Calculated properties

## TaW2Nb (F-43m)
DFT (PBEsol) results
density of states N(E) averaged over approximately E_F ± 0.2 eV: 0.656 states/eV per atom
mean Fermi velocity ⟨v_F⟩: 7.180 10⁵ m/s
Voigt–Reuss–Hill shear modulus: 79.53 GPa
VRH-averaged elastic modulus E: 216.3 GPa
c11: 398.6 GPa
c12: 186.9 GPa

## Ga₃Pt₂ (P3̄m1, trigonal)
DFT (PBE) results
density of states N(E) averaged over approximately E_F ± 0.2 eV: 0.228 states/eV per atom

## L12 Pt₃Y, +2% biaxial strain in the (001) plane, other dimensions held
r2SCAN meta-GGA results
density of states N(E) averaged over approximately E_F ± 0.2 eV: 0.698 states/eV per atom
mean Fermi velocity ⟨v_F⟩: 4.069 10⁵ m/s
free-carrier plasma energy averaged over all directions: 4.930 eV
intraband plasma frequency ω_p (E ∥ ab): 4.866 eV
free-carrier plasma energy in the c direction: 5.056 eV
orientationally averaged ρλ figure of merit: 11.37 10⁻¹⁶ Ω m²

## NbW (Pm3̄m, cubic), on the lattice of WMo
DFT (PBEsol) results
density of states N(E) averaged over approximately E_F ± 0.2 eV: 0.506 states/eV per atom
mean Fermi velocity ⟨v_F⟩: 9.376 10⁵ m/s
free-carrier plasma energy averaged over all directions: 8.947 eV
orientationally averaged ρλ figure of merit: 6.217 10⁻¹⁶ Ω m²

## ordered Zr₀.₅Hf₀.₅C (P4/mmm, tetragonal)
DFT (PBE) results
density of states N(E) averaged over approximately E_F ± 0.2 eV: 0.141 states/eV per atom
free-carrier plasma energy averaged over all directions: 3.197 eV
intraband plasma frequency ω_p (E ∥ ab): 3.169 eV
free-carrier plasma energy in the c direction: 3.253 eV
orientationally averaged ρλ figure of merit: 30.48 10⁻¹⁶ Ω m²
ρ_0λ within the basal plane: 31.79 10⁻¹⁶ Ω m²

## rock-salt CHf, at 8 GPa
DFT (PBE) results
density of states N(E) averaged over approximately E_F ± 0.2 eV: 0.136 states/eV per atom

## Ag2H (P-3m1)
rSCAN results
density of states N(E) averaged over approximately E_F ± 0.2 eV: 0.122 states/eV per atom

## cubic H₂Lu, +2.25% biaxial strain in the (001) plane
DFT (PBEsol) results
density of states N(E) averaged over approximately E_F ± 0.2 eV: 0.196 states/eV per atom
mean Fermi velocity ⟨v_F⟩: 7.108 10⁵ m/s
free-carrier plasma energy averaged over all directions: 5.067 eV
intraband plasma frequency ω_p (E ∥ ab): 5.105 eV
free-carrier plasma energy in the c direction: 4.990 eV
orientationally averaged ρλ figure of merit: 13.95 10⁻¹⁶ Ω m²

## CsCl-type LaMg, +2% uniaxial strain along [001], other dimensions held
DFT-LDA results
density of states N(E) averaged over approximately E_F ± 0.2 eV: 0.968 states/eV per atom
mean Fermi velocity ⟨v_F⟩: 3.857 10⁵ m/s
strain energy per atom: 1.777 meV per atom
stress along the uniaxial loading direction (positive for tension): 0.973 GPa

## SrAl4 (I4/mmm), on the lattice of SrGa4
DFT (PBEsol) results
density of states N(E) averaged over approximately E_F ± 0.2 eV: 0.260 states/eV per atom

## NbVN2 (P-6m2)
rVV10 results
density of states N(E) averaged over approximately E_F ± 0.2 eV: 0.144 states/eV per atom

## B11 AgTi (P4/nmm, tetragonal)
DFT (PBE) results
density of states N(E) averaged over approximately E_F ± 0.2 eV: 0.519 states/eV per atom

## hexagonal close-packed Re, -2.4% biaxial strain in the (0001) plane
AM05 results
density of states N(E) averaged over approximately E_F ± 0.2 eV: 0.717 states/eV per atom
free-carrier plasma energy averaged over all directions: 8.379 eV
intraband plasma frequency ω_p (E ∥ ab): 7.680 eV
free-carrier plasma energy in the c direction: 9.627 eV
orientationally averaged ρλ figure of merit: 5.423 10⁻¹⁶ Ω m²
ρ_0λ within the basal plane: 6.524 10⁻¹⁶ Ω m²

## WC-type TeZr
r2SCAN meta-GGA results
remark: doubtful
density of states N(E) averaged over approximately E_F ± 0.2 eV: 0.132 states/eV per atom

## InSc₂ (P6₃/mmc, hexagonal)
RPBE results
density of states N(E) averaged over approximately E_F ± 0.2 eV: 1.401 states/eV per atom

## D022 Al₃Ti
DFT (PBEsol) results
density of states N(E) averaged over approximately E_F ± 0.2 eV: 0.430 states/eV per atom
mean Fermi velocity ⟨v_F⟩: 4.643 10⁵ m/s
free-carrier plasma energy averaged over all directions: 4.257 eV
intraband plasma frequency ω_p (E ∥ ab): 4.387 eV
free-carrier plasma energy in the c direction: 3.984 eV
orientationally averaged ρλ figure of merit: 14.32 10⁻¹⁶ Ω m²

## InPt₃ (Pm3̄m, cubic), on the lattice of Ag3In
r2SCAN meta-GGA results
density of states N(E) averaged over approximately E_F ± 0.2 eV: 0.848 states/eV per atom
mean Fermi velocity ⟨v_F⟩: 3.644 10⁵ m/s
free-carrier plasma energy averaged over all directions: 4.504 eV
orientationally averaged ρλ figure of merit: 10.12 10⁻¹⁶ Ω m²

## Si₄VW (Cmmm, orthorhombic)
DFT-LDA results
density of states N(E) averaged over approximately E_F ± 0.2 eV: 0.326 states/eV per atom

## fluorite-type H₂Ti, at 6 GPa
DFT (PBE) results
density of states N(E) averaged over approximately E_F ± 0.2 eV: 0.562 states/eV per atom
mean Fermi velocity ⟨v_F⟩: 1.947 10⁵ m/s

## Ta₂W (P3̄m1, trigonal)
DFT (PBEsol) results
density of states N(E) averaged over approximately E_F ± 0.2 eV: 0.943 states/eV per atom
mean Fermi velocity ⟨v_F⟩: 4.821 10⁵ m/s
free-carrier plasma energy averaged over all directions: 7.241 eV
intraband plasma frequency ω_p (E ∥ ab): 7.263 eV
free-carrier plasma energy in the c direction: 7.195 eV
orientationally averaged ρλ figure of merit: 6.112 10⁻¹⁶ Ω m²

## CHfRuW (P6̄m2, hexagonal)
DFT (PBE) results
density of states N(E) averaged over approximately E_F ± 0.2 eV: 0.489 states/eV per atom

## Lu (P6₃/mmc, hexagonal), at 1 GPa
PBE+D3 results
density of states N(E) averaged over approximately E_F ± 0.2 eV: 1.562 states/eV per atom
mean Fermi velocity ⟨v_F⟩: 3.370 10⁵ m/s

## AgCu₂Ni (P4/mmm, tetragonal), on the lattice of NiCu2Zn
DFT (PBEsol) results
density of states N(E) averaged over approximately E_F ± 0.2 eV: 0.498 states/eV per atom
highest spin magnetic moment among all atomic sites: 0.000 μB

## BaP₂Ru₂ (I4/mmm, tetragonal)
DFT (PBE) results
density of states N(E) averaged over approximately E_F ± 0.2 eV: 0.340 states/eV per atom

## CuMo₂Pt (P4mm, tetragonal)
SCAN results
density of states N(E) averaged over approximately E_F ± 0.2 eV: 0.630 states/eV per atom
mean Fermi velocity ⟨v_F⟩: 3.169 10⁵ m/s

## LaRhGe3 (I4mm)
DFT (PBE) results
density of states N(E) averaged over approximately E_F ± 0.2 eV: 0.341 states/eV per atom

## BaZn (Pm3̄m, cubic)
DFT-LDA results
density of states N(E) averaged over approximately E_F ± 0.2 eV: 0.732 states/eV per atom
mean Fermi velocity ⟨v_F⟩: 6.529 10⁵ m/s

## ordered Ti₀.₅Hf₀.₅C (P4/mmm, tetragonal)
WC results
density of states N(E) averaged over approximately E_F ± 0.2 eV: 0.152 states/eV per atom
mean Fermi velocity ⟨v_F⟩: 5.240 10⁵ m/s

## δ-Al₃Ni₂, at 6 GPa
DFT-LDA results
density of states N(E) averaged over approximately E_F ± 0.2 eV: 0.245 states/eV per atom

## TaRhCo2 (P4/mmm)
DFT (PBEsol) results
density of states N(E) averaged over approximately E_F ± 0.2 eV: 0.829 states/eV per atom
mean Fermi velocity ⟨v_F⟩: 3.145 10⁵ m/s
Voigt–Reuss–Hill shear modulus: 154.4 GPa
VRH-averaged elastic modulus E: 391.0 GPa
c11: 430.1 GPa
c12: 220.3 GPa

## Pt2Al3 (P-3m1)
DFT-LDA results
density of states N(E) averaged over approximately E_F ± 0.2 eV: 0.178 states/eV per atom

## NaCl-type ScSe
DFT-LDA results
density of states N(E) averaged over approximately E_F ± 0.2 eV: 0.569 states/eV per atom
mean Fermi velocity ⟨v_F⟩: 6.855 10⁵ m/s